Calculated properties

clean (001) face of TiSi2 in the C54 structure, surface Ti atom (bonded to 7 Si, and to N of the adsorbate; 0.1 Å above the adsorbate-free surface's top heavy atom) beside reacted Ti(NEtMe)4 (split into C9H24N3Ti (on Si and Ti) and C3H8N (on Ti)), coverage 0.64 per nm² by r2SCAN ΔSCF on r2SCAN+rVV10 geometries (remark: its lab check passed, but had no case like this; the thin slab distorts; the surface is metastable, as it has a lower form; other products may be lower) -> binding energy offset of the titanium 2p3/2 photoemission peak from the substrate's own peak 0.59 eV, initial-state contribution to the Ti 2p3/2 core-level shift relative to the substrate peak 0.88 eV, screening component of the substrate-referenced titanium 2p3/2 binding-energy shift -0.29 eV
clean TiN(100), surface Ti atom (bonded to 5 N, and to N of the adsorbate; 0.4 Å above the adsorbate-free surface's top heavy atom) beside intact adsorbed NH, coverage 0.86 per nm² by PBEsol ΔSCF on r2SCAN+rVV10 geometries (remark: its lab check passed, but had no case like this; a bond of the surface opens) -> binding energy offset of the titanium 2p3/2 photoemission peak from the substrate's own peak 0.22 eV